## kesterite CZTS
r2SCAN with independent particles and HSE06's gap results
abs. coeff. (1550 nm): 0.00 per μm